{"compound": "MgCrO3", "space_group": "Pm-3m, No. 221", "method": "DFT-PBEsol", "mean atomic volume [Å3/atom]": 9.9}
{"compound": "wurtzite ZnTe", "space_group": "P63mc", "measured": "ZnTe (zincblende, F-43m): bulk modulus = 51 GPa", "method": "Stillinger-Weber (force field)", "incompressibility [GPa]": 51}
{"compound": "ordered Zr0.5Hf0.5O2", "space_group": "R-3m, No. 166", "method": "DFT-PBEsol", "remark": "without LO-TO splitting", "highest optical phonon frequency at Γ [cm^-1]": 589}
{"compound": "sodium disulfide", "space_group": "P63/mmc, No. 194", "method": "revPBE", "calculated electronic band gap [eV]": 0.00}
{"compound": "cobalt", "space_group": "Fm-3m, No. 225", "measured": "bulk modulus = 187 GPa (fcc)", "method": "DFT-PBEsol", "remark": "doubtful", "incompressibility [GPa]": 240}
{"compound": "Hf3NbTi2C6", "space_group": "C2/m", "method": "DFT-PBE", "mean atomic volume [Å3/atom]": 11.5}
{"compound": "GeC3Si6", "space_group": "Cm, No. 8", "method": "DFT-PBEsol", "lattice parameter along the a axis [Å]": 11.39, "b lattice parameter [Å]": 3.335, "lattice parameter c [Å]": 8.450, "density [g cm⁻³]": 3.261, "mean nearest-neighbor separation [Å]": 1.898, "cell angle beta (conventional cell) [°]": 118.4}
{"compound": "SrAl2PbO6", "space_group": "R32, No. 155", "method": "SevenNet-0 (machine-learned potential)", "lowest zone-centre optic mode frequency (negative when imaginary) [cm^-1]": -131.0}
{"compound": "ScSbSe2Te", "space_group": "R3m, No. 160", "method": "PBE+D3(BJ)", "remark": "doubtful: the gap is so narrow that the bands may be inverted", "hole effective mass m_h* harmonically averaged over directions [m0]": 0.188}
{"compound": "BaNiOSe", "space_group": "Cmcm, No. 63", "system": "under uniaxial strain of -1% in the [100] direction", "method": "DFT-PBE", "mean atomic volume [Å3/atom]": 20.4}
{"compound": "PdCuSn8", "space_group": "C222", "system": "+1.2% uniaxial strain along [100]", "method": "PW91", "calculated electronic band gap [eV]": 0.00}
{"compound": "BaPbPI", "space_group": "Pmm2, No. 25", "system": "pressurized to 1 GPa", "method": "DFT-PBE", "lattice parameter along the a axis [Å]": 4.303, "b lattice parameter [Å]": 5.136, "lattice parameter c [Å]": 8.343, "density [g cm⁻³]": 4.524, "mean nearest-neighbor separation [Å]": 2.963, "shortest P–X distance (X in the first shell) [Å]": 2.726}